Compound & Case & Method & Remark & Infrared band strength per cell for out-of-plane polarisation [km/mol] \\
\hline
hydroxylated (101) face of α-cristobalite SiO2 with 4.9 OH nm⁻² present as single silanols & band of the Si-O stretch of OH bonded to Hf and Si (one mode per cell) at the reacting site before the step O-HfBr3* + NH3 → O-HfBr2(NH2)* + HBr (earlier: HfBr4 binds at O-H and loses Br as HBr), 1.6 nm² per periodic cell & r2SCAN+rVV10 & not checked against measurements; less sure, as it couples to atoms that were held & 44 \\